At the r²SCAN level, an O atom (neighbours Ga at 1.85 Å (which has 4 O), In at 2.12 Å (5 O), In at 2.14 Å (7 O)) in amorphous In-Ga oxide (In:Ga = 3:1) (defect-free, quenched sample 5) (remark: not checked against measurements; a learned potential made the glass) shows a ΔEB(O 1s, initial state) with respect to the pristine-film O average of -0.10 eV.
At the r2SCAN+rVV10 level, the reaction AlHMe2 → AlMe2* + H* (dissociative adsorption) on clean Al(111) (1.10 nm² supercell) (remark: this method missed its lab check on barriers) shows an activation energy from the adsorbed state of 0.71 eV, a transition-state energy relative to the separated reactants of -0.52 eV and a backward reaction barrier of 0.06 eV.
At the optB88-vdW//rev-vdW-DF2 level, the reaction Rh(CH2CHCH2)(CO)2* → Rh(CH2CHCH)(CO)2* + H* on Rh(211) precovered with 1.9 CH2CHCH2 per nm² (1.07 nm² cell) (remark: the same calculation in rev-vdW-DF2 missed its lab check on clean surfaces' barriers) shows a transition-state energy relative to the gas-phase reactant of -3.12 eV and a difference in gas-referenced transition-state energy between the covered and clean surfaces (covered − clean) of 0.64 eV.
According to LDA, the polar Pca2₁ phase of ZrO₂ with 3.12 cat.% Zn and compensating vacancies on 1.56% of O sites (0% biaxially strained (111) film, disorder represented by a single Zr₃₁ZnO₆₃ SQS, concerted polarization flip along the tetragonal pathway) (remark: the same calculation in r2SCAN+rVV10 missed its lab check; real films switch at far lower fields) has an intrinsic coercive field from max. dE/dP along the path, forward switching of 8.2 MV/cm and an ideal coercive field from the steepest point of the switching energy profile, backward of 7.4 MV/cm.
At the r²SCAN level, an In atom (neighbours O at 2.09, 2.14, 2.15, 2.19, 2.25 and 2.36 Å; nearest metal Ga at 2.97 Å; 5.24 Å from the defect) at an O vacancy holding one H (charge 0; as H on metal; the missing O was bonded to 1 In and 2 Zn; nearest metals Zn at 1.6 Å, Zn at 2.0 Å, In at 2.1 Å, Zn at 3.8 Å and In at 4.0 Å) in low-density amorphous InGaZnO₄ (5.24 g/cm³) (remark: a learned potential made the glass; it may ionize in a larger cell; this form is never the stable one in HSE06) shows a local s spin magnetization inside the PAW sphere of 0.009 electrons, a spin-up minus spin-down p occupancy of the atom's PAW sphere of 0.002 electrons and an on-site d spin population (PAW sphere) of 0.001 electrons.
According to DD-r2SCAN, a N-on-B antisite in c-BN (spin magnetic moments of 0 and 1 μB in charge states 0 and -1, respectively) (remark: a lower electronic state was found; from an extrapolated curve; such values missed their lab check) has a relaxation energy in charge state -1, from the equilibrium geometry of charge state 0 of 2.60 eV and a SHR in charge state -1, from the geometry of charge state 0 of 32.
At the HSE06 on r2SCAN geometries level, an O atom (bonded to 3 In and 1 Zn; 2.86 Å from the defect) at an O vacancy holding one H (charge -1; as H on metal; the missing O was bonded to 3 In and 1 Zn; nearest metals In at 1.9 Å, In at 2.1 Å, In at 2.6 Å, Zn at 2.7 Å and In at 2.9 Å) in amorphous In-Zn oxide (In:Zn = 2:1) (remark: such values missed their lab check; a learned potential made the glass; it may ionize in a larger cell; metals trap two of the electrons, and in HSE06 such forms are almost never as stable as charge +1) shows a ¹⁷O quadrupole coupling C_Q (eQV_zz/h) of -1.31 MHz.
According to ωB97M-V/SMD//B3LYP-D4, water attack that cleaves the Zr–N bond of the oxidized zirconium nitride surface model ZrF₃-NHZr(OH)₃ in an aqueous medium (extra explicit H2O: 3, medium: pure water, reaction: hydrolysis) (remark: this method missed its lab check; the metal has fewer neighbors than in many solids, so may react far more easily than its film; the metal may hold too few waters; ωB97M-V's barriers on metals are below measured ones; forms with a further bridge, which can be much lower, were left out) has a Δ‡G at 25 °C (greatest increase from the reactants or any preceding local minimum) of 58.3 kJ/mol and a log10 of the Eyring rate constant per bond (s⁻¹) in pure water at 25 °C of 2.6.
According to harmonic transition-state theory on r2SCAN+rVV10//rev-vdW-DF2, the reaction SiBr2N(CH3)2* → SiBrN(CH3)2* + Br* on Si-terminated Mo5Si3(110) (remark: the same calculation in rev-vdW-DF2 missed its lab check on barriers) has a decadic logarithm of the forward rate coefficient in s⁻¹ at 200 °C of 9.8, a decadic logarithm of the forward rate coefficient in s⁻¹ at 300 °C of 10.4, a decadic logarithm of the forward rate coefficient in s⁻¹ at 400 °C of 10.8 and a log10(k_rev/s⁻¹) at 300 °C, per site at unit coverages of 2.1.
According to r2SCAN ΔSCF, a Ga atom (with a share of the trapped electrons; neighbours O at 1.88, 1.95 and 1.97 Å; nearest metal Zn at 2.40 Å; 5.83 Å from the defect) at interstitial H (charge -1; as a hydroxyl; nearest metals Zn at 2.2 Å, Zn at 2.4 Å, Zn at 2.5 Å, Zn at 2.6 Å and Zn at 2.7 Å) in amorphous Ga-Zn-O with Ga:Zn = 1:2 (remark: not checked against measurements; a learned potential made the glass; metals trap two of the electrons, and in HSE06 such forms are almost never as stable as charge +1; includes a lasting rearrangement of the glass; without the cell's charged background, about 0.2 eV higher per unit of positive charge) has a Ga 2p core-level shift (CLS) from the mean Ga binding energy in the pristine film of -0.51 eV.
According to rev-vdW-DF2, the reaction Ir(acac)3* → Ir(acac)2* + acac* on Ir(211) predosed with 1.1 acac per nm² (1.82 nm² cell, acac: acetylacetonate) (remark: this method missed its lab check on clean surfaces' barriers; DFT didn't follow the whole path) has an energy barrier for the surface reaction from the adsorbed initial state of 1.23 eV.
According to r2SCAN + one-dimensional multiphonon theory with HSE06 coupling, In on Ga's site next to interstitial N in wurtzite GaN (P63mc) (net spin 2 μB at charge +1 and 1 μB at charge 0, in a metastable form at charge 0) (remark: the pair isn't bound at some charges; other routes probably dominate; such values missed their lab check badly, and real capture can be far faster) has a direct MPE electron capture cross section at 300 K (initial charge +1) of 5.7e-16 cm².
According to r2SCAN+rVV10, a polar o-phase (Pca21) HfO₂ (111) film with 5 layers of metal ions and vacuum on both sides (c as the polar axis, 1×2 slab, 1 O²⁻ removed from the negative side and placed on the positive side in each 90 Å² cell) (remark: not checked against measurements) has a (E − E_bare)/N for N charge pairs placed on the film's surfaces of -0.912 eV, a vacuum level offset ΔE_vac (positive polar face minus negative polar face) of 0.41 eV and an IE shift vs. bare film (from bulk Ev, avg. of both faces) of 0.02 eV.
At the r2SCAN with a full core hole level, an O atom (neighbours Ga at 1.91 Å (which has 3 O), Zn at 2.11 Å (4 O), In at 2.12 Å (5 O), In at 2.31 Å (6 O); 2.36 Å from the defect) at an O vacancy (charge 0; the missing O was bonded to 1 In, 1 Ga and 1 Zn; nearest metals Ga at 1.4 Å, In at 1.8 Å, Zn at 2.4 Å, Zn at 3.2 Å and Zn at 3.3 Å) in non-crystalline In–Ga–Zn oxide with [In]:[Ga]:[Zn] = 1:1:2 (broadening of 1 eV, energy axis shifted so the ZnO peak matches experiment) (remark: such values missed their lab check; a learned potential made the glass) shows an oxygen K-edge photoabsorption onset (defined by σ reaching 0.25 Mb) of 531.35 eV, a center of gravity of the O K-edge absorption from 528 to 548 eV of 538.64 eV, an O K-edge XANES peak energy (peak 1 of 3) of 532.6 eV, an O K-edge absorption peak energy (2nd of 3 peaks) of 536.9 eV and an energy of the 3rd of 3 peaks in the O K-edge XAS spectrum of 538.8 eV.
According to r2SCAN on r2SCAN+rVV10 geometries, an F atom (in F5W; bonded to W) of the adsorbed product of the step WF6 → WF5* + F* on bare TiN(100) (coverage 0.86 per nm²) (remark: the program warned about the relaxation's electronic state; the product may have lower forms) has a ground-state QTAIM charge of F of -0.64 e, a Bader charge of F with the core hole (hole charge included) of 0.02 e and a screening electrons gained by the adsorbate with the core hole (Bader count, which overstates charge transfer) of 0.85.
According to TASK on r2SCAN geometries, heavily lead-doped AlN (P63mc, 2.78% of the aluminum replaced, 1.3×10²¹ dopant atoms/cm³) (periodically doped with neutral impurities, r2SCAN cell parameters from before doping, excluding SOC) (remark: not checked against measurements) has a mean energy of the majority-spin Pb p level in the conduction band (above the valence band edge) of 6.23 eV, a bottom of the majority-spin Pb p level in the conduction band (above the valence band edge) of 6.03 eV, a top of the majority-spin Pb p level in the conduction band (above the valence band edge) of 6.42 eV, a filling of the majority-spin Pb p level in the conduction band of 0.0 % and a share on Pb of the majority-spin Pb p level in the conduction band of 35 %.
At the PBEsol ΔSCF on r2SCAN+rVV10 geometries level, a surface Ga atom (bonded to 3 O, and to Cl of the adsorbate; 0.2 Å below the adsorbate-free surface's top heavy atom) beside reacted HCl (split into Cl (on Ga) and H (on O)) on bare β-Ga2O3(010) (coverage 0.73 per nm²) (remark: its lab check passed, but had no case like this; the surface is metastable, as it has a lower form; its calibration, in a metal, may not carry over; other products may be lower) shows a Ga 2p3/2 core-level binding energy (CLBE, from the surface's pre-adsorption vacuum level, aligned to one measured peak) of 1122.94 eV.
According to RPBE + harmonic transition-state theory on rescaled rev-vdW-DF2 geometries and vibrations, F penetration into γ-TiAl through its Al-terminated (110) surface (indices of the four-atom cell, the most weakly bound atom of an adsorbed layer of 10.2 F atoms/nm² (7 per cell), with the others left on the surface, from its most stable site on the surface to that up to 2.15 Å deep) (remark: not checked against measurements; a lower route may have been missed; rough, as the saddle is mainly a motion of other atoms) has a log10 of the rate coefficient in 1/s at 200 °C of -14.7, a log10 of the rate coefficient in 1/s at 300 °C of -9.9 and a log10 of the rate coefficient in 1/s at 400 °C of -6.6.
At the RPBE on r2SCAN geometries level, substitutional Ga on the Ta site in amorphous TaC (averaged over the different sites) (remark: not checked against measurements; a learned potential made the glass; some hops differ from the host atom's; some hops don't start from their lowest state; sites were chosen for an easy hop of the host's atom) shows an E_bind to an adjacent Ta vacancy (> 0 for attraction) of 0.65 eV.
At the RPBE//r2SCAN+rVV10 level, the etch step SF6(g) → F (on 2 Ta) + 4 F (each on 3 Ta) + SF (on 4 Ta) (SF6 breaking its S-F bond) on clean Ta(110) (1.23 nm² supercell) (remark: not checked against measurements) shows an activation energy from the adsorbed state of 0.27 eV, a transition-state energy relative to the separated reactants of 0.38 eV, a backward reaction barrier of 14.13 eV and an effective barrier, defined as the largest rise from any state to a later state of 0.38 eV.
At the LC-ωPBE-D3(BJ)/SMD//B3LYP-D4 level, cleavage of the Si-C bond in Si(OH)₃-CH₂F by aqueous OH⁻, a cluster model for as-deposited and plasma-treated low-k dielectrics (associative pathway, 3 additional explicit waters, etchant concentration 1 mol/L) (remark: this method missed its lab check; the change with temperature is unreliable) shows a log10(k_Eyring/s⁻¹) per bond at 80 °C with 1 mol/L etchant of -4.6.
According to HSE06 on r2SCAN geometries, an O atom (bonded to 2 Ga and 2 Zn at 1.85 to 2.08 Å) in amorphous Ga-Zn-O with Ga:Zn = 1:1 (pristine, quenched model 4) (remark: such values missed their lab check; a learned potential made the glass) has a ¹⁷O quadrupole coupling C_Q (eQV_zz/h) of 2.15 MHz.
According to r²SCAN, an O atom (bonded to 1 Ga and 2 Zn at 1.78 to 1.95 Å) in amorphous In-Ga-Zn oxide (In:Ga:Zn = 2:3:1) (defect-free, quenched sample 4) (remark: such values missed their lab check; a learned potential made the glass) has a ¹⁷O quadrupole coupling C_Q (eQV_zz/h) of 5.29 MHz and an electric field gradient asymmetry parameter of 0.70.
According to r2SCAN+rVV10, one ruthenium atom adsorbed on a 1T-phase PtSe₂ monolayer has a shortest distance to an Se atom at the most stable adsorption site of 2.33 Å, an adatom z coordinate at its ground-state site, with the clean surface's topmost atom at z = 0 of 1.05 Å, a Bader charge at the lowest-energy site of 0.35 e and an absolute value of the Hirshfeld-projected spin moment on the adatom, most stable site of 1.48 Bohr magnetons.